compound, system, theory, remark, result
low-density non-crystalline InGaZnO₄ (mass density 5.24 g/cm³), "In atom (bonded to 5 O; 3.00 Å from the defect) at an O vacancy holding one H (charge -1; as H on metal; the missing O was bonded to 2 Ga and 1 Zn; nearest metals Zn at 1.5 Å, Ga at 1.7 Å, Ga at 2.1 Å, In at 3.3 Å and In at 3.8 Å)", DFT-r2SCAN, "such values missed their lab check, which had only other elements; a learned potential made the glass; metals trap two of the electrons, and in HSE06 such forms are almost never as stable as charge +1; the sign means little, as η is near 1", ¹¹⁵In C_Q -243 MHz; quadrupolar asymmetry 0.94
normal-density amorphous SiO₂ generated by bond switching, "reaction Si-O + HF → Si-F + H-O of one molecule with one Si-O bond, a single 1.64 Å bond, picked for its low product energy, between the attacked Si (bound to 4 O) and the leaving O (bound to 2 Si, bond angle 143°)", transition-state theory on r2SCAN+rVV10, not checked against measurements; the glass is a bond-switching model; no tunnelling or back reaction, "lg A at 900 °C (prefactor A in s⁻¹, incl. ZPVE contribution) 11.6"